Calculated properties

crystal  symmetry  case  functional  result
α-Pd3Nb  -  using the NbAl3 cell parameters  GGA-PBE  resistivity times mean free path, ρλ (in the basal plane) 9.267 10⁻¹⁶ Ω m²
Sn7Si  #156  (0001) biaxial strain, ε = -1.5%  SCAN  computed band gap 0.00 eV
alumotantite (aluminum tantalate)  -  (001) biaxial strain, ε = +1%  GGA-PBEsol  longest distance from Al to its first shell of neighbours 1.938 Å; strain normal to the (001) plane -0.855 %
NbSi2C3  #156  -3.6% biaxial (11-20) strain at constant perpendicular cell length  r²SCAN  computed band gap 0.00 eV